Computed values

DFT-PBEsol predicts that KNa2YBrCl5 in P1 has a mixing energy relative to KNa2YCl6 and KNa2YBr6 in the R3 structure of -1.129 meV atom⁻¹.